DFT results

Crystal  Symmetry  Case  Method  Remark  Result
pristine Ni(111)  -  recoil ejection of Ni from the surface, recoil atom: outermost Ni, Ni–Ni bonds to surface: 9, direction: outward normal, recoil energy: 6.479 eV, cell area: 0.62 nm², temperature: 0 K, trajectories: 1  r2SCAN molecular dynamics  -  kinetic energy of the nickel atom's motion normal to the surface at 12.95 fs into the trajectory 5.76 eV; kinetic energy of the nickel atom's motion normal to the surface at 23.6 fs into the trajectory 5.01 eV; kinetic energy of the nickel atom's motion normal to the surface at 37.53 fs into the trajectory 3.93 eV; kinetic energy of the nickel atom's motion normal to the surface at 50.78 fs into the trajectory 2.93 eV; kinetic energy of the nickel atom's motion normal to the surface at 69.83 fs into the trajectory 1.88 eV; kinetic energy of the nickel atom's motion normal to the surface at 93.97 fs into the trajectory 1.13 eV
B2H6 on the clean rutile SnO2(110) surface  -  molecularly adsorbed at 0.78 per nm²  HSE06-D3//r2SCAN+rVV10  not checked against measurements; depends on the slab's thickness; at best metastable, as a reacted form is lower in r2SCAN+rVV10  electronic adsorption energy ΔE_ads, exothermic negative -0.83 eV
wurtzite GaN  P63mc  Mn on Ga's site next to a vacancy of N, in its lowest form at each charge  HSE06  a charge isn't stable at this strain; not checked against measurements  thermodynamic transition level ε(0/-1) relative to the valence band maximum at a hydrostatic volumetric strain of +1.5% 3.125 eV; defect level E(0/-1) − Ev, (001) biaxial strain of +2% 3.055 eV
zinc-blende InAs  F-43m  Co on In's site, charge -1, 3 unpaired electrons  PBEsol  its small supercell probably lowers the symmetry  d(Co–As) to the closest As atom 2.35 Å; cobalt–arsenic separation for the 2nd through 4th closest neighboring arsenic atoms 2.36 Å
bare (10-10)-oriented β-Si3N4 surface  -  C atom (in C6H17HfN3; bonded to 3 H and N; 3.3 Å above the adsorbate-free surface's top heavy atom; one of 2 alike) of reacted Hf(NMe2)4 (split into C6H17HfN3 (on N and Si), H (on N) and C2H6N (on Si)), at a coverage of 0.76/nm²  r2SCAN on r2SCAN+rVV10 geometries  other products may be lower  Bader effective charge of carbon in the ground state 0.37 e; net Bader charge of the core-ionized carbon atom, core-hole charge included -0.76 e; Bader electron gain ΔN of the adsorbate in response to core ionization (overestimates the transferred charge) 0.18; highest minus lowest initial-state C 1s core-level shift (CLS) among like atoms 0.33 eV
protolytic elimination of HBr from TiBr4 + CH3SH to form Ti(CH3S)Br3 in the gas phase  -  -  transition-state theory with Eckart tunneling on ωB97M-V//ωB97X-D3(BJ)  this method missed its lab check on rates  base-10 logarithm of the high-pressure-limit probability of reaction per collision at 100 °C -15.8; base-10 logarithm of the high-pressure-limit probability of reaction per collision at 200 °C -13.4; base-10 logarithm of the high-pressure-limit probability of reaction per collision at 300 °C -11.8; base-10 logarithm of the high-pressure-limit probability of reaction per collision at 400 °C -10.7
gas-phase reaction Hf(N(CH3)2)3Cp + cyclo[CH2SiH2CH2SiH2] → Hf(CH2SiH2CH2SiH2(cyclo[CHCHCHCHCH]))(N(CH3)2)3  -  second reactant: a molecular model of a carbosilane ring of two Si; surface modeled: a low-k organosilicate  ωB97X-D3(BJ)  -  change in entropy from reactants to products at 298 K and 1 bar -163.6 J/(mol K); zero-point energy correction to the reaction enthalpy 1.4 kJ/mol
one B atom on free-standing pristine monolayer 1H-MoS2  -  where it lands  HSE06-D3(BJ) on r2SCAN+rVV10 geometries  bonds of the sheet break open  M_tot (spin) 1 μB; calculated electronic bandgap at the Gamma point (periodic sheet, 81 atoms) 1.45 eV
Mg_Ti substitutional defect in amorphous TiSi  -  mean across local environments, one per site  PBEsol on r2SCAN geometries  not checked against measurements; a learned potential made the glass; sites were chosen for an easy hop of the host's atom  energy gained on bringing a Ti vacancy from far away to a neighbouring site 0.09 eV
Ru-substituting Cu at the [001] symmetric tilt Σ5 (210) grain boundary in CsCl-type RuAl  -  Ru substitutional site, 1.6 Å off the boundary plane, 1 solute/1.19 nm²  r2SCAN  not checked against measurements  solute segregation energy, referenced to a substitutional site in bulk RuAl (negative values favour segregation) 0.34 eV
fluorinated (-111) surface of monoclinic HfO2 with 18.3 F atoms per nm²  -  reaction Hf* + 4 F* + 3 CH3COOH(g) → Hf vacancy + HfF(CH3COO)3(g) + 3 HF(g) at a top Hf atom (originally bonded to 6 F; already out on the surface, 6.3 Å from its lattice site), rebuilt surface, 1.31 nm² simulation cell  HSE06-D3(BJ)//r2SCAN+rVV10  r2SCAN+rVV10 missed its lab check on which materials etch; the last uptake includes an O atom's return to its site; the surface has many rebuilt forms, and lower ones may exist; the surface is metastable, as it has a lower form  overall reaction energy, normalized per atom removed 2.63 eV
Mo(110) with one threefold-site O atom per two top-layer Mo atoms (2×1 periodicity)  -  C atom (in C6H8Ru; bonded to H, 2 C and Ru; one of 4 alike) of reacted (benzene)(1,3-cyclohexadiene)ruthenium (split into C6H8Ru (on Mo and O) and C6H6 (with no bond to the surface)), at a coverage of 0.89/nm²  PBEsol ΔSCF on r2SCAN+rVV10 geometries  not checked against measurements; other products may be lower  core-level C 1s binding-energy shift (relative to C bonded to H, 2 C and Ru in gaseous Ru(C6H6)(chd), a mean over 4 such atoms, after adding the adsorbate-free surface's work function) -0.08 eV
gas-phase dissociative electron attachment e⁻ + W(CO)4(PMe3) → W(CO)4⁻ + PMe3  -  -  B2GP-PLYP-D3(BJ)//ωB97X-D3(BJ)  not checked against measurements  0 K thermochemical threshold energy 0.47 eV
O_i near the a-ZrO2/a-Al2O3 interface  -  a-Al2O3, 0.2 Å from interface 2, neighbours 1 Al + 1 O + 2 Zr at q = 0, 1 Al + 2 Zr at q = -2  HSE06  one site in one model; not converged with the cell's size; this method missed its lab check  defect level (0/-2) above EV of a-ZrO2 2.09 eV; CTL (0/-2) depth below the a-ZrO2 CBM 2.97 eV; defect level (0/-2) above EV of a-Al2O3 1.70 eV; CTL (0/-2) depth below the a-Al2O3 CBM 3.74 eV
TS1 along the solution-phase (water) Si-Si bond-cleavage path of Si(SiH3)(OH)2-SiH3, a Si cluster model, by the OH⁻ ion  -  1 further explicit water, etchant at 1 mol/L, associative path; at this point: Si-O forms and 2 H transfers  ωB97M-V/SMD//B3LYP-D4  -  Wiberg index of the scissile Si–Si bond to the leaving group 0.91; intrinsic atomic orbital (IAO) charge on the Si center 1.10 e; IAO partial charge of the leaving silicon atom 0.30 e; Wiberg bond order (WBO) of the forming silicon–oxygen bond 0.10
amorphous indium gallium zinc oxide with an atomic ratio of In:Ga:Zn = 1:2:1  -  O atom (bonded to 1 In, 1 Ga and 1 Zn; 3.61 Å from the defect) at interstitial H (charge -1; as a hydroxyl; nearest metals Ga at 2.2 Å, Zn at 2.4 Å, Zn at 2.5 Å, Ga at 2.5 Å and Zn at 2.6 Å)  LAK on r2SCAN geometries  such values missed their lab check; a learned potential made the glass; metals trap two of the electrons, and in HSE06 such forms are almost never as stable as charge +1; includes a lasting rearrangement of the glass  electric quadrupole coupling constant C_Q of the O-17 nucleus 5.16 MHz
amorphous InGa3Zn2O8 capped with amorphous HfO2  -  O atom (bonded to 3 Hf at 2.08 to 2.21 Å; 2.4 Å from the defect's centre; 1.6 Å into the amorphous HfO2 from the interface) at an O vacancy (charge 0; 1.1 Å into the amorphous HfO2 from the interface) in a stack  HSE06  one small model of the interface  IAO atomic charge of oxygen in the electronic ground state -0.81 e
Cl⁻-mediated splitting of Ti(OH)3-OTi(OH)3 (TiO2 model cluster) at its Ti–O bond under aqueous conditions  -  extra explicit waters: 3, etchant: 1 M, path: new group binds to the metal first  ωB97M-V/C-PCM//B3LYP-D4  this method missed its lab check; the metal has fewer neighbors than in many solids, so may react far more easily than its film; the metal may hold too few waters; ωB97M-V's barriers on metals are below measured ones; forms with a further bridge, which can be much lower, were left out  ΔG‡(25 °C, largest rise from reactants or any earlier minimum) 54.4 kJ/mol; per-bond log10 TST rate (rate in s⁻¹) for 1 M etchant at T = 25 °C 3.3
orthorhombic titanium disilicide  Fddd  free-standing (010) slab, 1.24 nm thick,, a < b < c setting, 18 atomic layers, Si-terminated on both faces with the cut 0.72 Å above the next Ti layer, ordered F adlayer of 4.9 atoms/nm² on the top face, 300 K, current along [100], projected onto atomic spheres  r2SCAN  -  relative contribution of atomic layer 12 from the top (silicon) to the ballistic conductance 1.7 %; relative contribution of atomic layer 13 from the top (silicon) to the ballistic conductance 1.5 %; relative contribution of atomic layer 14 from the top (titanium) to the ballistic conductance 14.0 %; relative contribution of atomic layer 15 from the top (silicon) to the ballistic conductance 1.6 %; relative contribution of atomic layer 16 from the top (silicon) to the ballistic conductance 1.8 %; relative contribution of atomic layer 17 from the top (titanium) to the ballistic conductance 19.9 %
amorphous Al2O3 with 7.2 OH per nm²  -  C atom (in a molecule with no bond to the surface; bonded to 3 H and C; one of 4 alike) of intact adsorbed SiH3(NiPr2), coverage 0.90 per nm²  r2SCAN on r2SCAN+rVV10 geometries  one small patch, and a learned potential made the glass; the surface is metastable, as it has a lower form  Bader effective charge of carbon in the ground state -0.02 e; net Bader charge of the core-ionized carbon atom, core-hole charge included -1.10 e; Bader electron gain ΔN of the adsorbate in response to core ionization (overestimates the transferred charge) 0.07; highest minus lowest initial-state C 1s core-level shift (CLS) among like atoms 0.19 eV
InGaZnO4 (space group R3m) doped with 3.1×10²¹ cm⁻³ Sn on 25% of the Zn sites  -  Ga/Zn layer-ordered crystal, charge-neutral dopants repeated periodically, cell at the pristine-host r2SCAN lattice, dopant site symmetry m (Cs)  r2SCAN  not checked against measurements; the host is distorted throughout the cell; another form is close in energy, and other methods may prefer it  c-axis strain εc for an unconstrained cell 2.163 %; fractional change in lattice spacing normal to c if the supercell were relaxed 0.544 %; solute lattice expansion coefficient (linear strain per solute number density) 3.53 Å³; calculated Eg(strained) − Eg(unstrained) for the dopant-induced lattice strain alone -0.153 eV
bare (101) surface of anatase TiO2  -  reaction ZrCl4 → ZrCl3* + Cl* (dissociative adsorption), periodic cell with a 1.16 nm² cross section  r2SCAN+rVV10  charges from the smooth valence density  QTAIM charge on the reacting Ti atom at the transition state 2.32 e; QTAIM charge on the reacting O atom at the transition state -1.23 e; QTAIM charge on the reacting Zr atom at the transition state 2.45 e; QTAIM charge on the reacting Cl atom at the transition state -0.60 e
aqueous reaction HOOCCOOH + Ge(OH)3(OGe(OH)3) → Ge(OH)3(OC(O)(C(O)(OH))) + Ge(OH)4  -  undissociated solutes at 1 mol L⁻¹ in pure water, no explicit solvent molecules  ωB97M-V/SMD//B3LYP-D4  checked against only a few measurements  ΔG at 25 °C 3.7 kJ/mol; reaction energy (electronic, no ZPE or thermal corrections) 4.4 kJ/mol
As vacancy near the interface of pseudomorphic Al0.25Ga0.75As on GaAs(001)  -  6.4 Å from interface 1 on the GaAs side, site with 4 Ga neighbors  TASK  one site in one model; a metastable level in HSE06; the same calculation in HSE06 missed its lab check  +1/0 trap level above the GaAs valence band edge 0.68 eV; 0/-1 trap level above the GaAs valence band edge 0.58 eV